| Crystal | Symmetry | Case | Theory | Calculated band gap [eV] | measured |
|---|---|---|---|---|---|
| tetragonal TaVP₂O₁₀ | P4mm | - | DD-r2SCANH | 3.5 | - |
| monoclinic Bi₂Te₂Se | Cm | - | rVV10 | 0.3 | Bi2Te2Se (R-3m): band gap 0.3 eV |
| (001)-oriented L-Mg₂NF surface | - | 7.5 Å slab | hybrid DFT (HSE06) | 2.8 | - |
| (110)-oriented orthorhombic NiMoO₄ surface | Cmcm | 4.7 Å slab | HISS | 4.0 | bulk NiMoO4 (C2/m): band gap 2.2 eV |